DFT results

SnGe4SeTe4 [Cm], neutral Te vacancy (site 2 of 4), 30-atom cell, from the pure elements by LDA -> formation energy E$_{f}$ 2.66 eV
Ge4 In1 La4 Sn1 [P4/m, no. 83], neutral Ge vacancy defect, 30-atom simulation cell, with respect to the elemental phases by r²SCAN+SOC (remark: doubtful: it includes the strain energy of another functional's geometry) -> formation energy E$_{f}$ 1.42 eV